Computed values

crystal  symmetry  case  functional  mean distance to the nearest neighbour [Å]  distance between the film's outermost nuclei [Å]  shortest distance between two atoms [Å]
PdIr2Fe(11-20) surface  R-3m  t_film = 4.0 Å  PBEsol  2.504  2.773  2.320
In4Rh3(0001) surface  R-3m  t_film = 7.2 Å  r2SCAN  2.731  5.550  2.697
BaPd4B  Pnma  (001) surface, 17.9 Å film  r2SCAN  2.298  17.36  2.065
RbCrVCl6  P312  (11-20) surface, 6.2 Å film  r2SCAN  2.390  6.154  2.225
Cu2Pt(001) surface  I4_1/amd  t_film = 5.6 Å  r2SCAN  2.579  3.615  2.574
HfO2  Pbcn  (001) surface, 10.4 Å film  HSE06  1.994  9.490  1.951
AlRu3Ta2(101) surface  P4/mmm  t_film = 11.8 Å  r2SCAN  2.574  10.71  2.432
Ni2Fe3Mn(001) surface  C2/m  t_film = 5.2 Å  PBEsol  2.451  3.833  2.438
Ga2NP(010) surface  Cm  t_film = 3.5 Å  HSE06  1.953  3.341  1.840
CoCrO4  Cmcm  (110) surface, 8.9 Å film  HSE06  1.675  7.447  1.592
GaZn3Sr3(110) surface  P-1  t_film = 8.4 Å  PBEsol  2.798  7.946  2.479
AlMoNbTi(110) surface  P4mm  t_film = 4.6 Å  r2SCAN  2.621  2.938  2.550